DFT results

| crystal | system | theory | remark | result |
|---|---|---|---|---|
| Σ83 (735)[11-2] symmetric tilt grain boundary in rock-salt TiN | - | LAK + Landauer transport | the same calculation in r2SCAN missed its lab check on pure metals' clean boundaries | specific resistance 1.17 fΩ m²; mean electron reflection probability 60.3 %; Landauer conductance per area 0.5143 ×10¹⁵ S/m² |
| the Σ3 (110) twist grain boundary in bcc Mo | - | LAK + Landauer transport | the same calculation in r2SCAN missed its lab check | specific resistance 0.796 fΩ m²; mean electron reflection probability 47.0 %; Landauer conductance per area 0.5908 ×10¹⁵ S/m² |
| bcc W/CsCl-type NiAl interface with contact planes W(110)//NiAl(110) | stacking from bottom to top, 6:4 coincidence cell, strain ≤ 2.2%, close-packed rows rotated by 16° from one crystal to the next | PBEsol + SOC + Landauer transport | the same calculation in r2SCAN missed its lab check on sharp joins of pure metals; an idealized interface | specific resistance 2.71 fΩ m²; mean electron reflection probability (incident from the lower W) 64.2 %; mean electron reflection probability (incident from the upper NiAl) 75.6 %; Landauer conductance per area 0.2578 ×10¹⁵ S/m² |
| bcc W(110) / 1 atomic plane of rock-salt TiN(001) / bcc W(110) junction | bottom/middle/top, surface cell ratio 15:12:15, ε$_{max}$ = 2.2%, in-plane rotation of close-packed rows between adjacent crystals 8° (lower interface), 8° (upper interface) | r2SCAN + Landauer transport | this method missed its lab check on sharp joins of pure metals; an idealized interface; a layer is distorted or partly rebuilt; a lower structure may exist | specific resistance 2.05 fΩ m²; mean electron reflection probability 62.1 %; Landauer conductance per area 0.3030 ×10¹⁵ S/m² |
| Σ17 (223)[1-10] symmetric tilt grain boundary in CsCl-type RuAl | - | PBEsol + Landauer transport | the same calculation in r2SCAN missed its lab check on pure metals' clean boundaries | specific resistance 0.873 fΩ m²; mean electron reflection probability 54.7 %; Landauer conductance per area 0.6258 ×10¹⁵ S/m² |
| Σ11 (113)[1-10] symmetric tilt grain boundary in CsCl-type IrAl | - | PBEsol + Landauer transport | the same calculation in r2SCAN missed its lab check on pure metals' clean boundaries | specific resistance 7.77 fΩ m²; mean electron reflection probability 71.9 %; Landauer conductance per area 0.09250 ×10¹⁵ S/m² |
| Σ5 (001) twist grain boundary in CsCl-type RhAl | - | LAK + Landauer transport | the same calculation in r2SCAN missed its lab check on pure metals' clean boundaries | specific resistance 3.84 fΩ m²; mean electron reflection probability 63.5 %; Landauer conductance per area 0.1653 ×10¹⁵ S/m² |
| C40 TaSi2(0001) / 7 atomic planes of Ta-terminated rock-salt TaN(111) / C40 TaSi2(0001) junction | bottom/middle/top, surface cell ratio 3:7:3, ε$_{max}$ = 0.4%, in-plane rotation of close-packed rows between adjacent crystals 17° (lower interface), 17° (upper interface) | LAK + Landauer transport | the same calculation in r2SCAN missed its lab check on sharp joins of pure metals; an idealized interface | specific resistance 4.77 fΩ m²; mean electron reflection probability 61.8 %; Landauer conductance per area 0.1294 ×10¹⁵ S/m² |
| fcc Al(111) / C54 TiSi2(001) junction | listed from the bottom up, matched at 3:1 surface cells, strained by up to 1.5%, close-packed rows parallel, with a the shortest axis and c the longest | r2SCAN + Landauer transport | this method missed its lab check on sharp joins of pure metals; an idealized interface | specific resistance 1.48 fΩ m²; mean electron reflection probability (incident from the lower Al) 74.9 %; mean electron reflection probability (incident from the upper TiSi2) 31.0 %; Landauer conductance per area 0.3589 ×10¹⁵ S/m² |
| the Σ3 (11-1)/(-1-15)[1-10] asymmetric tilt grain boundary in fcc Ir | - | PBEsol + Landauer transport | the same calculation in r2SCAN missed its lab check | specific resistance 0.497 fΩ m²; mean electron reflection probability (incident from the (11-1) grain) 47.8 %; mean electron reflection probability (incident from the (-1-15) grain) 51.4 %; Landauer conductance per area 0.9980 ×10¹⁵ S/m² |
| stack of N-terminated rock-salt TaN(111) (bottom) and fcc Rh(111) (top) | stacking from bottom to top, 3:4 coincidence cell, strain ≤ 0.1%, close-packed rows rotated by 30° from one crystal to the next | LAK + Landauer transport | the same calculation in r2SCAN missed its lab check on sharp joins of pure metals; an idealized interface; a lower structure may exist | specific resistance 2.37 fΩ m²; mean electron reflection probability (incident from the lower TaN) 79.4 %; mean electron reflection probability (incident from the upper Rh) 84.4 %; Landauer conductance per area 0.3456 ×10¹⁵ S/m² |
| bcc Ta/fcc Cu heterointerface with Ta(110) ∥ Cu(111) as the contact planes | mean of 3 small samples, listed from the bottom up, matched at 10:14 surface cells, strained by up to 1.6%, each crystal's close-packed rows turned from the last one's by 9°, with about 50% of the atoms exchanged at random between the two interfacial planes | r2SCAN + Landauer transport | this method missed its lab check on sharp joins of pure metals; the mixing is imposed, and needn't be stable | specific resistance 1.08 fΩ m² |
| the hcp Ru(0001) / Al3-terminated C15 Al2Ca(111) junction | listed from the bottom up, matched at 4:1 surface cells, strained by up to 2.2%, close-packed rows parallel | LAK + Landauer transport | the same calculation in r2SCAN missed its lab check on sharp joins of pure metals; an idealized interface | specific resistance 1.98 fΩ m²; mean electron reflection probability (incident from the lower Ru) 80.7 %; mean electron reflection probability (incident from the upper Al2Ca) 47.1 %; Landauer conductance per area 0.3224 ×10¹⁵ S/m² |
| asymmetric 83° grain boundary (0 1 -3)/(-5 6 7) in D022 Al3Ti | - | r2SCAN + Landauer transport | this method missed its lab check on pure metals' clean boundaries; a form of nearly equal energy has another resistance | specific resistance 2.46 fΩ m²; mean electron reflection probability (incident from the (0 1 -3) grain) 56.5 %; mean electron reflection probability (incident from the (-5 6 7) grain) 55.5 %; Landauer conductance per area 0.2276 ×10¹⁵ S/m² |
| the fcc Cu(111) / 11 atomic planes of Ta-terminated rock-salt TaN(111) / fcc Cu(111) junction | listed from the bottom up, matched at 13:9:13 surface cells, strained by up to 1.5%, each crystal's close-packed rows turned from the last one's by 14° then 14°, the two leads aligned | r2SCAN + Landauer transport | this method missed its lab check on sharp joins of pure metals; an idealized interface; a lower structure may exist | specific resistance 3.07 fΩ m²; mean electron reflection probability 77.3 %; Landauer conductance per area 0.2521 ×10¹⁵ S/m² |
| Σ21 (4-21)[11-2] symmetric tilt grain boundary in bcc W | - | r2SCAN + Landauer transport | this method missed its lab check; may not be converged | specific resistance 1.47 fΩ m²; mean electron reflection probability 55.5 %; Landauer conductance per area 0.3766 ×10¹⁵ S/m² |
| heterophase boundary joining fcc Ir(111) to C11b-structured MoSi$_{2}$(110) | lowest layer listed first, 3 and 1 surface cells matched, strain within 2.2%, close-packed rows parallel | r2SCAN + Landauer transport | this method missed its lab check on sharp joins of pure metals; an idealized interface; sensitive to the cell, as the crystal has few channels | specific resistance 13.2 fΩ m²; mean electron reflection probability (incident from the lower Ir) 97.1 %; mean electron reflection probability (incident from the upper MoSi2) 51.5 %; Landauer conductance per area 0.05612 ×10¹⁵ S/m² |
| asymmetric 45.0° grain boundary (4 -4 1)/(-1 -14 10) (Σ99) in fcc Rh | - | LAK + Landauer transport | the same calculation in r2SCAN missed its lab check | specific resistance 0.461 fΩ m²; mean electron reflection probability (incident from the (4 -4 1) grain) 51.7 %; mean electron reflection probability (incident from the (-1 -14 10) grain) 52.2 %; Landauer conductance per area 1.127 ×10¹⁵ S/m² |
| F solute at the 52.2° asymmetric (3 $\bar{4}$ 0)/(2 $\bar{1}$1 10) boundary, Σ75, in FCC Cu | minimum-energy arrangement found, solute density 2.09 atoms nm⁻² | r2SCAN + Landauer transport | this method missed its lab check on pure metals' clean boundaries | specific resistance 0.336 fΩ m²; mean electron reflection probability 28.2 %; Landauer conductance per area 0.8391 ×10¹⁵ S/m² |
| asymmetric 48.9° grain boundary (1 -4 0)/(-10 -2 7) (Σ51) in L12 Al3Lu | - | PBEsol + Landauer transport | the same calculation in r2SCAN missed its lab check on pure metals' clean boundaries; a form of nearly equal energy has another resistance | specific resistance 1.88 fΩ m²; mean electron reflection probability (incident from the (1 -4 0) grain) 53.7 %; mean electron reflection probability (incident from the (-10 -2 7) grain) 52.6 %; Landauer conductance per area 0.2832 ×10¹⁵ S/m² |
| Al-terminated θ-CuAl2(110) / C54 TiSi2(001) junction | listed from the bottom up, strained by up to 1.4%, each crystal's close-packed rows turned from the last one's by 1°, with a the shortest axis and c the longest | PBEsol + Landauer transport | the same calculation in r2SCAN missed its lab check on sharp joins of pure metals; an idealized interface; may not be converged; a lower structure may exist | specific resistance 3.61 fΩ m²; mean electron reflection probability (incident from the lower CuAl2) 78.6 %; mean electron reflection probability (incident from the upper TiSi2) 62.9 %; Landauer conductance per area 0.1962 ×10¹⁵ S/m² |
| Cl-decorated interface (11.5 Cl/nm²) between the Al and Al$_{2}$ terminations of θ-CuAl$_{2}$(110) | stack order bottom → top, close-packed rows ∥ | r2SCAN + Landauer transport | this method missed its lab check on sharp joins of pure metals; an idealized interface; may not be converged; tunneling, so only an order of magnitude; a lower structure may exist | specific resistance 2260 fΩ m²; mean electron reflection probability 100 %; Landauer conductance per area 0.0004425 ×10¹⁵ S/m² |
| Σ3 (22-1)/(001)[1-10] asymmetric tilt grain boundary in fluorite NiSi2 | - | PBEsol + Landauer transport | the same calculation in r2SCAN missed its lab check on pure metals' clean boundaries | specific resistance 2.54 fΩ m²; mean electron reflection probability (incident from the (22-1) grain) 61.3 %; mean electron reflection probability (incident from the (001) grain) 57.1 %; Landauer conductance per area 0.2331 ×10¹⁵ S/m² |
| fault with a displacement of approximately [0.57 -0.57 0.57] that started as the 1/2[1 $\bar{1}$ 1] antiphase boundary on the (1 2 1) plane of CsCl-type ScAl | - | LAK + Landauer transport | the same calculation in r2SCAN missed its lab check on pure metals' clean boundaries; it slid to another displacement vector as it relaxed | specific resistance 4.09 fΩ m²; mean electron reflection probability 60.4 %; Landauer conductance per area 0.1475 ×10¹⁵ S/m² |